Simulation summary

| formula | symmetry | system | theory | result |
|---|---|---|---|---|
| ytterbium arsenide Yb$_{4}$As$_{3}$ | I-43d | Xe$_{i}$[0], periodic cell with 28 atoms | PBEsol | density of states within about 0.4 eV of the Fermi level 0.362 states/eV per atom |
| RhPt intermetallic | I4$_{1}$/amd | Pt$_{Rh}$[0], periodic cell with 32 atoms | rev-vdW-DF2 | density of states within about 0.4 eV of the Fermi level 1.589 states/eV per atom |
| tantalum niobium vanadium nitride TaNb$_{3}$VN$_{5}$ | P3m1 | Vac$_{Nb}$[0] (site 1 of 3), periodic cell with 40 atoms | PBEsol | density of states within about 0.4 eV of the Fermi level 0.252 states/eV per atom |
| Ca$_{8}$Pt$_{5}$Au intermetallic | I-4 | Sr$_{Ca}$ (3-fold site), substituted fraction x = 1/16 | r2SCAN | density of states within about 0.4 eV of the Fermi level 0.384 states/eV per atom |
| HfTi4NbN6 | P4/mmm | Mn substituting for Ti (site 2 of 2), 1 in 16 | MS-PBEl | density of states within about 0.4 eV of the Fermi level 0.414 states/eV per atom; spin polarisation near the Fermi level -0.34 %; net spin moment of the cell 0.148 μB; largest spin moment on one atom 0.152 μB |
| Mg2AgGa8 | Cmmm | Al substituting for Ga (site 3 of 3), 1 in 24 | PBEsol | density of states within about 0.4 eV of the Fermi level 0.357 states/eV per atom |
| Sr2Ni4SnAs3 | P-4m2 | Pb substituting for Sn, 1 in 4 | PBEsol | density of states within about 0.4 eV of the Fermi level 0.630 states/eV per atom |
| yttrium zirconium nitride YZrN$_{2}$ | P4/mmm | Zr$_{Y}$[0], periodic cell with 32 atoms | HSEsol | density of states within about 0.4 eV of the Fermi level 0.215 states/eV per atom |
| Hf$_{3}$TiPd$_{2}$ intermetallic | P4mm | - | PBEsol | density of states within about 0.4 eV of the Fermi level 0.696 states/eV per atom |
| W$_{3}$Mo$_{3}$RuIr intermetallic | R3 | Cu$_{Ir}$, substituted fraction x = 1/4 | r2SCAN | density of states within about 0.4 eV of the Fermi level 0.922 states/eV per atom |
| Nb14RuPt | Cmmm | neutral H interstitial, 32-atom cell | HSE06 | density of states within about 0.4 eV of the Fermi level 0.717 states/eV per atom |
| Ta$_{2}$Pt intermetallic | I4/mcm | - | PBEsol | density of states within about 0.4 eV of the Fermi level 0.751 states/eV per atom |